{"formula": "amorphous InGaZnO4 with a low mass density of 4.75 g cm⁻³", "case": "O atom (neighbours Zn at 1.79 Å (which has 3 O), Ga at 1.87 Å (4 O), In at 2.39 Å (6 O); 3.52 Å from the defect) at an O vacancy (charge +1; the missing O was bonded to 1 In, 1 Ga and 2 Zn; nearest metals Zn at 2.1 Å, Ga at 2.2 Å, In at 2.4 Å, Zn at 2.9 Å and Zn at 2.9 Å)", "xc": "LAK on r²SCAN geometries", "remark": "a learned potential made the glass; this form is never the stable one in HSE06", "net s spin on the atom (in its PAW sphere) [electrons]": 0.003, "net p spin on the atom (in its PAW sphere) [electrons]": 0.046}